Calculated properties

A (010) film of NbW (about 11 Å thick ({100} on the underlying cubic axes), with Re for the outermost W) was studied in HISS, where its DOS within ~0.2 eV of EF equals 0.631 states/eV per atom. Within DFT (r2SCAN), the Ni_Cu defect (next to 6 Co and 6 Cu) in Cu3Ag3Co2 [R-3m, #166] (8.33% Ni-doped) (remark: doubtful: differences from other cells or methods may come from unequal k-meshes, smearings or other settings) is found to have a M_tot per cell of 16.08 Bohr magnetons. Within hybrid DFT (HSE06), the Cd_Ti defect in cubic Al3Ti (substituted fraction x = 1/8) (remark: doubtful: it includes the strain energy of another functional's geometry) is found to have a substitution energy of 2.96 eV. A two-dimensional crystal of ReSnS4 [Pmma, #51] (layer count 2) was studied in DFT-LDA, where its DOS within ~0.2 eV of EF equals 0.405 states/eV per atom. Within optB88-vdW, the Sn_Ge defect (6-fold site) in BaGe7P12 [R-3, #148] (substituted fraction x = 1/14) (remark: doubtful: it includes the strain energy of another functional's geometry) is found to have a substitution energy of -0.19 eV. Within DFT (r2SCAN), the Rh_P^{×} defect (site 2 of 2) in RhAsP [P1, #1] (36-atom supercell, elemental reference states) is found to have a ΔEf of 2.36 eV. Within r2SCAN+rVV10, Sr2Ni2As2N [C2/m] is found to have a formation energy from the elements of -0.79 eV/atom. Within hybrid DFT (HSE06), Ni6TiSi2Ge2 [Amm2] is found to have a formation energy from the elements of -0.52 eV/atom. Within DFT (PBEsol), the Ag_Ga defect in GaV2C MAX phase (substituted fraction x = 1/8) is found to have a DOS within ~0.4 eV of EF of 0.568 states/eV per atom. Al3AuY3Si2 [P-62m, #189] was studied in DFT (PBEsol), where its stiffness matrix element C33 equals 181.7 GPa, its stiffness matrix element C44 equals 82.79 GPa, its Hill-averaged Poisson ratio equals 0.264, its isotropic aggregate VP equals 5.404 km/s, its aggregate shear-wave velocity VS equals 3.062 km/s and its Debye characteristic temperature from elastic data equals 378.0 K. Mg3Y3Ir2Au [P-62m] was studied in MACE-MPA-0 (machine-learned potential) (remark: without LO-TO splitting), where its highest phonon wavenumber at q = 0 (without LO–TO splitting) equals 277 cm^-1. Within DFT-LDA, SnSi5N8 [F-43m, #216] is found to have an average electron effective mass of 0.44 m_e. Within OFR2, the Mo_Ta defect in Ir2TaZrSi2 [P2_1/m, #11] (substituted fraction x = 1/4) (remark: doubtful: it includes the strain energy of another functional's geometry) is found to have a substitution energy of 0.70 eV. Within DFT-LDA, the (110) face of AlRhRuSi [F-43m, #216] (6.2-Å-thick slab) is found to have a DOS within ~0.2 eV of EF of 0.549 states/eV per atom. Within DFT (PBEsol), a thin film exposing the (001) face of AuY5Te4 (roughly 9 angstroms thick, using the ordered phase's crystallographic axes) is found to have a work function φ of 3.21 eV. The V_Sb^{×} defect in SnSc4C2Sb [P-6m2, #187] (supercell size: 32 atoms) was studied in DFT (r2SCAN), where its average outward breathing displacement of the defect's nearest neighbours equals 0.016 Å and its maximum change in position of a host atom equals 0.035 Å.